First-principles data

BiCaNa in F-43m
functional: MN15
calculated VBM–CBM gap: 2.3 eV

Heusler ScPd2Sn in Fm-3m, +3% uniaxial strain along [001], other dimensions held
functional: SCAN+rVV10
calculated VBM–CBM gap: 0.0 eV
experiment: unstrained ScPd2Sn (BiF3 type, Fm-3m): band gap 0 eV (a metal, no gap)

MgSe in P42/mnm, +1.6% biaxial strain in the (100) plane
functional: HSE06 hybrid DFT
calculated VBM–CBM gap: 3.5 eV
experiment: unstrained MgSe (zinc blende, F-43m): band gap 4.05 eV (300 K)

Al₃NiCoRu in P4mm, (001) biaxial strain, ε = -1%
functional: HSE12
calculated VBM–CBM gap: 0.0 eV

CaTl2Cl4 in C2/m
functional: DFT-LDA
calculated VBM–CBM gap: 3.2 eV

Ag₂ScNaCl₆ in R3, under biaxial strain of +1.5% in the (0001) plane, other dimensions fixed
functional: r2SCAN meta-GGA
calculated VBM–CBM gap: 3.1 eV

Zn₂SrBa₃As₂Sb₂ in Pm
functional: MGGAC
calculated VBM–CBM gap: 1.0 eV

BiLuAg₂Te₄ in P2/m
functional: MS2
calculated VBM–CBM gap: 0.0 eV

Hg₂LiBSe₄ in I-4
functional: HSE06 hybrid DFT
calculated VBM–CBM gap: 1.6 eV

LiK₂Sb in R3m
functional: HSEsol
calculated VBM–CBM gap: 1.2 eV

Bi₃Sc₆TeSe₂ in C2/m
functional: r2SCAN meta-GGA
calculated VBM–CBM gap: 0.0 eV

SnAg₂ in P-1
functional: HSE06 hybrid DFT
calculated VBM–CBM gap: 0.0 eV

AgCuAl2Te4 in I-4, +3% biaxial strain in the (100) plane, other dimensions held
functional: r2SCAN meta-GGA
calculated VBM–CBM gap: 1.3 eV

CuAu-ordered InCuTe₂
functional: DFT (PBEsol)
calculated VBM–CBM gap: 0.0 eV
experiment: InCuTe2 (chalcopyrite, I-42d): band gap 0.95 eV (298 K)

CN in Pnnm, under biaxial strain of +1% in the (010) plane, other dimensions fixed
functional: TASK
calculated VBM–CBM gap: 4.1 eV

CoTeI in Pmmn, +2.4% uniaxial strain along [100]
functional: HSE06 hybrid DFT
calculated VBM–CBM gap: 0.0 eV